Computed values

| Crystal | Theory | Remark | Result |
|---|---|---|---|
| the reaction RuCl2(CO)3* + Si* → RuCl(CO)3* + SiCl* on Ru/Si-terminated CsCl-type RuSi(110) | rev-vdW-DF2 | - | length of the breaking Ru-Cl bond in the transition state 2.79 Å; transition-state Cl–Si distance for the bond being formed 2.49 Å; TS imaginary mode frequency with a frozen slab (absolute value) 46 cm-1; q_Bader(ads) at the TS -0.63 e; ZPE correction to Ea,fwd -0.02 eV |
| dissociation of adsorbed RuCl2(CO)3 into adsorbed RuCl(CO)3 and Cl on Ru(0001) | rev-vdW-DF2 | it probably has a faster way to split; further bonds break past the saddle | length of the breaking Ru-Cl bond in the transition state 3.18 Å; TS imaginary mode frequency with a frozen slab (absolute value) 33 cm-1; q_Bader(ads) at the TS -1.16 e; ZPE correction to Ea,fwd 0.00 eV |